Computed values

pristine NiAl (110) facet, Ge atom (in GeH3; bonded to 3 H, and to 2 Ni of the surface) of reacted GeH4 (split into GeH3 (on Ni) and H (on Ni)), coverage 1.08 per nm²; r2SCAN ΔSCF on r2SCAN+rVV10 geometries (remark: its lab check passed, but had no case like this; a 3p hole stands in for the 3d one; other products may be lower); core-level Ge 3d5/2 binding energy (from the Fermi level, calibrated to one measured line): 29.46 eV